Computed values

Formula	System	Functional	Remark	Quadrupole coupling C_Q of ¹⁷O [MHz]	Field-gradient asymmetry η
a-InGaZnO4 (low density, 5.53 g/cc)	O atom (neighbours Ga at 1.84 Å (which has 4 O), Ga at 1.85 Å (4 O), Zn at 2.05 Å (5 O); 3.44 Å from the defect) at an O vacancy (charge 0; the missing O was bonded to 2 In and 1 Ga; nearest metals In at 1.5 Å, In at 2.0 Å, Ga at 2.9 Å, Ga at 3.2 Å and In at 3.2 Å)	HSE06 on r2SCAN geometries	such values missed their lab check; a learned potential made the glass	-5.16	0.83